First-principles data

Crystal & Symmetry & Case & Functional & Remark & Result \\
\hline
gallium nitride & - & (001) thin film, ~8 Å thick & HSE06@PBE & - & EA 3.99 eV \\
InGaAlAs3 & Imm2 & neutral Al vacancy, 30-atom cell, from the pure elements & DFT-r2SCAN & - & defect formation energy 4.38 eV \\
MgO$_2$Zn & Cm, #8 & biaxially strained by -1.5% in the (10-10) plane ({211} in cubic notation) & DFT-PBEsol & - & a-axis length 5.689 Å; unit cell dimension b 3.186 Å; length of lattice vector c 5.530 Å \\
InAlO3 & R32 & neutral Al vacancy, 40-atom cell, from the pure elements & SevenNet-0 (machine-learned potential) & - & defect formation energy 10.86 eV \\
FeNiTe$_2$ & P-3m1, #164 & (11-20) facet, film thickness 5.8 Å & DFT-PBE & doubtful & density of states N(E) averaged over approximately E$_F$ ± 0.2 eV 1.163 states/eV per atom \\
S$_2$SeZn$_3$ & Cm, #8 & - & PET-OMAD-S (machine-learned potential) & - & atomic volume 20.2 A^3/atom \\
Ge$_3$Ru$_4$Si & R3, #146 & $\mathrm{Va_{Si}}$ (q = 0), 32-site supercell, all Δμ = 0 relative to the elemental phases & DFT-PBEsol & - & defect formation energy 3.23 eV \\
AlAsGaN & P3m1, #156 & - & rSCAN & - & theoretical E$_g$ 0.00 eV \\
SSeW & - & $\mathrm{P_{S}}$ in a sheet, substituted fraction x = 1/12 & DFT-PBE & doubtful & IP 5.56 eV \\
alpha-Li3BN2 & - & Zn substitutional on B, 1 out of 4 & DFT-PBEsol & - & energy of substitution 5.06 eV \\
Y2CN3Br & Cmmm & - & MACE-MPA-0 (machine-learned potential) & - & formation energy per atom -1.36 eV atom⁻¹ \\
IrPdSi2 & Pmn21 & - & DFT (LDA) & doubtful: it includes the strain energy of another functional's geometry & formation energy per atom -0.70 eV atom⁻¹ \\
Al$_2$NbTaTe$_8$ & - & free-standing 2D crystal & DFT-PBEsol & - & work function 4.92 eV \\
2H-gallium antimonide & - & (10-10) facet, film thickness 3.7 Å & LAK & doubtful: it includes the strain energy of another functional's geometry & surface energy 0.37 J m⁻² \\
HfZrO4 & P21/m & (010) surface, 3.6 Å film & DFT-PBE & - & EA 2.46 eV \\
BiNbO$_8$Si$_2$ & I-4m2, #119 & (100) facet, film thickness 3.4 Å & DFT-PBE & - & theoretical E$_g$ 1.19 eV \\